First-principles data

According to DFT-r2SCAN, strontium palladium oxide (Sr4PdO6) in R-3c, #167 has a shear elastic modulus of 56.0 GPa, a modulus of elasticity of 142 GPa, a lateral contraction ratio ν of 0.27, a mass per unit volume of 5.65 g/cm3, a bulk modulus −V(∂P/∂V) of 103 GPa and a universal anisotropic index of 0.16.

According to DFT-r2SCAN, elemental silicon (Si) in C2/m, #12 has a shear elastic modulus of 59.2 GPa, a modulus of elasticity of 145 GPa, a lateral contraction ratio ν of 0.23, a mass per unit volume of 2.23 g/cm3, a bulk modulus −V(∂P/∂V) of 87.8 GPa and a universal anisotropic index of 0.27. Experiment gives Si (Fd-3m) a shear modulus of 68.1 GPa (Voigt average of single-crystal constants), a Young's modulus of 160 GPa (298 K), a Poisson's ratio of 0.23 (polycrystal) and a bulk modulus of 99 GPa (experimental reference value). Experiment gives Si (diamond type, Fd-3m) a density of 2.33 g/cm³.

According to DFT-r2SCAN, La4Ir3Ge in Pmm2 has a shear elastic modulus of 19.6 GPa, a modulus of elasticity of 54.6 GPa, a lateral contraction ratio ν of 0.39, a mass per unit volume of 10.1 g/cm3, a bulk modulus −V(∂P/∂V) of 86.3 GPa and a universal anisotropic index of 0.81.

At the DFT-r2SCAN level, Fe2Co3Si in Cmmm shows a shear elastic modulus of 118 GPa, a modulus of elasticity of 298 GPa, a lateral contraction ratio ν of 0.26, a mass per unit volume of 7.85 g/cm3, a bulk modulus −V(∂P/∂V) of 208 GPa and a universal anisotropic index of 0.49.

According to DFT-r2SCAN, barium vanadium sulfide (BaV10S16) in P-1, #2 has a shear elastic modulus of 39.9 GPa, a modulus of elasticity of 98.7 GPa, a lateral contraction ratio ν of 0.24, a mass per unit volume of 3.80 g/cm3, a bulk modulus −V(∂P/∂V) of 61.5 GPa and a universal anisotropic index of 0.24.

At the r2SCAN+rVV10 level, EuIBr in Pnma, #62 shows a shear elastic modulus of 16.6 GPa, a modulus of elasticity of 42.9 GPa, a lateral contraction ratio ν of 0.29, a mass per unit volume of 6.22 g/cm3, a bulk modulus −V(∂P/∂V) of 34.8 GPa and a universal anisotropic index of 0.68.

According to DFT-r2SCAN, BaMg2AgAu intermetallic in I4mm, #107 has a shear elastic modulus of 16.7 GPa, a modulus of elasticity of 44.5 GPa, a lateral contraction ratio ν of 0.33, a mass per unit volume of 6.30 g/cm3, a bulk modulus −V(∂P/∂V) of 43.6 GPa and a universal anisotropic index of 0.25.

At the DFT-r2SCAN level, vanadium tungsten silicide (V3W3Si2) in R32, #155 shows a shear elastic modulus of 153 GPa, a modulus of elasticity of 384 GPa, a lateral contraction ratio ν of 0.25, a mass per unit volume of 11.5 g/cm3, a bulk modulus −V(∂P/∂V) of 256 GPa and a universal anisotropic index of 0.10.

At the r2SCAN+rVV10 level, C12H9ClMnN8 in P-1, #2 shows a shear elastic modulus of 4.8 GPa, a modulus of elasticity of 13.1 GPa, a lateral contraction ratio ν of 0.35, a mass per unit volume of 1.75 g/cm3, a bulk modulus −V(∂P/∂V) of 13.7 GPa and a universal anisotropic index of 3.7.

At the DFT-r2SCAN level, Y2CoRhZn intermetallic in Imm2, #44 shows a shear elastic modulus of 33.7 GPa, a modulus of elasticity of 90.4 GPa, a lateral contraction ratio ν of 0.34, a mass per unit volume of 6.99 g/cm3, a bulk modulus −V(∂P/∂V) of 94.8 GPa and a universal anisotropic index of 0.36.

According to DFT-r2SCAN, RbCu2VS4 in Ama2 has a shear elastic modulus of 12.8 GPa, a modulus of elasticity of 32.9 GPa, a lateral contraction ratio ν of 0.28, a mass per unit volume of 3.54 g/cm3, a bulk modulus −V(∂P/∂V) of 23.5 GPa and a universal anisotropic index of 2.0.

At the DFT-r2SCAN level, HfZr3Zn2 in P4/mmm shows a shear elastic modulus of 39.9 GPa, a modulus of elasticity of 106 GPa, a lateral contraction ratio ν of 0.33, a mass per unit volume of 8.07 g/cm3, a bulk modulus −V(∂P/∂V) of 106 GPa and a universal anisotropic index of 4.4.

At the DFT-r2SCAN level, Sc4IrAl intermetallic in F-43m, #216 shows a shear elastic modulus of 34.4 GPa, a modulus of elasticity of 91.0 GPa, a lateral contraction ratio ν of 0.32, a mass per unit volume of 5.26 g/cm3, a bulk modulus −V(∂P/∂V) of 85.8 GPa and a universal anisotropic index of 0.32.

At the DFT-r2SCAN level, Sc2NbRu5Si2 in P4/mbm shows a shear elastic modulus of 106 GPa, a modulus of elasticity of 273 GPa, a lateral contraction ratio ν of 0.28, a mass per unit volume of 8.10 g/cm3, a bulk modulus −V(∂P/∂V) of 211 GPa and a universal anisotropic index of 0.10.

According to DFT-r2SCAN, calcium platinum oxide (CaPt3O6) in Cmmm, #65 has a shear elastic modulus of 72.7 GPa, a modulus of elasticity of 195 GPa, a lateral contraction ratio ν of 0.34, a mass per unit volume of 10.1 g/cm3, a bulk modulus −V(∂P/∂V) of 206 GPa and a universal anisotropic index of 0.78.

According to r2SCAN+U, BiMnO(PO4) in P-1 has a shear elastic modulus of 33.3 GPa, a modulus of elasticity of 85.9 GPa, a lateral contraction ratio ν of 0.29, a mass per unit volume of 5.91 g/cm3, a bulk modulus −V(∂P/∂V) of 63.5 GPa and a universal anisotropic index of 2.3.